{"compound": "RbNa2VO4", "space_group": "I-42m", "method": "DFT (PBEsol)", "mean atomic volume [Å³/atom]": 16}
{"compound": "SnGeSi6", "space_group": "I-4", "system": "ε_biax = -1.2% in the (100) plane", "method": "MACE-MPA-0 (machine-learned potential)", "mean atomic volume [Å³/atom]": 22}